Computed values

| formula | symmetry | theory | atomic volume [Å³ per atom] |
|---|---|---|---|
| monoclinic Ca₆S₅ | C2/m | DFT (PBEsol) | 24 |